DFT results

At the r²SCAN level, a neutral H interstitial in Ba5Mg4In4 (P-1) (26-atom cell, from the pure elements) shows a formation energy of -0.78 eV.
According to optB88-vdW, the (001) face of ZrMoSi (zirconium molybdenum silicide) (Pnma) (film thickness 4.1 Å) (remark: doubtful: it includes the strain energy of another functional's geometry) has a surface energy of 2.50 J/m².